First-principles data

HSE06 predicts that a (100) slab of trirutile zinc tantalate (film thickness 4.7 Å) has a mean nearest-neighbor separation of 1.868 Å, a film thickness (nucleus to nucleus) of 4.434 Å and a shortest nearest-neighbor distance of 1.831 Å.
HSE06 predicts that the (11-20) surface of InGa2AlO6 (R-3) (7.8 Å film) has a theoretical minimum vertical band gap of 3.800 eV.
r²SCAN+D3(BJ) gives an oxygen atom occupying a carbon lattice site (O_C) (site 3 of 3) in 6H-silicon carbide (substitution level 1/24) (remark: doubtful: the cell, or its vacuum, may be too small for this result) a substitution energy E_sub of -0.31 eV.
PBEsol gives a neutral oxygen vacancy defect (v_O) (2-fold site) in β-nickel(II) oxalate (28 atoms per supercell) (remark: not the ground state) a total magnetization of the cell of 8 μB and a largest local magnetic moment (spin contribution) of 1.599 μB.
HSE06 predicts that a neutral chlorine vacancy defect (v_Cl) in orthorhombic La₂CN₃Cl (Cmmm) (28 atoms per supercell) has an average outward displacement of the defect's nearest neighbors of -0.007 Å and a max. displacement of host atoms of 0.109 Å.
r2SCAN predicts that a silicon atom occupying an antimony lattice site (Si_Sb) in orthorhombic Ga₅AlP₄Sb₂ (Pmm2) (substitution level 1/8) has a lattice parameter a of 3.963 Å, a unit-cell edge length b of 12.03 Å, a c-axis length of 5.692 Å, a mean dopant-site bond length (CN = 4) of 2.384 Å and a ΔV_atom/V_atom of -1.239 %.
r²SCAN+D3(BJ) predicts that a sheet of rhombohedral RhSb₃S₈ (R-3m) (number of layers: 2) has a mean nearest-neighbor separation of 2.475 Å, a thickness t measured between outermost atomic centres of 8.894 Å and an average layer spacing d_avg of 5.753 Å.
PBEsol predicts that a (110) slab of tetragonal La-Sc compound La₄Sc (I4/mmm) (film thickness 10.2 Å) has a work function Φ of 2.90 eV.